DFT results

compound; space group; system; method; remark; result
AuCu3-type YIn₃; -; -; DFT-LDA; doubtful: it includes the strain energy of another functional's geometry; enthalpy of formation -0.49 eV atom⁻¹
GeSb₂Se₂Te₂; R3m; -; r2SCAN+rVV10; -; calculated occupied-unoccupied gap 0.049 eV
CsNa₂BO₃; Pmmn; (100) face, 5.9 Å slab; DFT (PBE); -; E_surf 0.37 J/m²
HfVO₄; Cmmm; (010) face, 13.3 Å slab; DFT (PBE); doubtful; "density of states within about 0.2 eV of the Fermi energy 0.549 states/eV per atom; electron spin polarization in an energy window around EF 57.95 %"
WSnSe₄; P6̄m2; vanadium replacing tin, 1 of 4 replaced; PBE+D3(BJ); -; "unit-cell edge length a 3.444 angstrom; c-axis lattice parameter 12.74 angstrom; average bond length at the dopant site (6 nearest neighbors) 2.483 angstrom; volume change per atom -2.331 %"
Al₃N₂As; Imm2; (100) face, 4.9 Å slab; DFT (PBE); -; CBM depth below vacuum 4.09 eV
cubic vacancy-ordered double perovskite Rb₂SnI₆; -; -; PBEsol+D3(BJ); -; bulk modulus K 24 GPa
TiPt₃Si₄; Pm; gallium replacing silicon (site 1 of 4), 1 of 16 replaced; DFT (r2SCAN); -; density of states within about 0.4 eV of the Fermi energy 0.430 states/eV per atom